{"compound": "Nb₂₆Ti₂AlS₄₈", "space_group": "P3̄1m", "system": "(0001) surface plane, slab: large", "method": "BEEF-vdW, on RPBE's structures", "N adsorption energy (BEEF-vdW) [eV]": -0.25}
{"compound": "WTaB₂", "space_group": "P2₁/m", "system": "(210) surface plane", "method": "BEEF-vdW, on RPBE's structures", "N adsorption energy (BEEF-vdW) [eV]": -1.29}